Calculated properties

clean Cu(111) surface, bis(cyclopentadienyl)cobalt adsorbed on a full inhibitor layer of acetylacetone (enol) (bound by Hacac → C5H7O2* + ½ H2; 2.7 per nm²), A = 1.48 nm² per cell
functional: r2SCAN+rVV10
remark: not checked against measurements; the inhibitors move aside, over an unknown barrier
adsorption energy for molecular (undissociated) adsorption, negative if favorable: -0.72 eV

amorphous Ta₂O₅ with 4.7 OH/nm², bis(ethylcyclopentadienyl)ruthenium adsorbed on a full inhibitor layer of (dimethylamino)trimethylsilane (bound by SiMe3(NMe2) + H* → SiC3H9* + C2H7N; 3.9 per nm²), less one molecule per cell,, A = 1.27 nm² per cell
functional: optB88-vdW//r2SCAN+rVV10
remark: not checked against measurements; crowded by its periodic images; one patch of a glass that a learned potential made; the slab has a lower form
adsorption energy for molecular (undissociated) adsorption, negative if favorable: -1.00 eV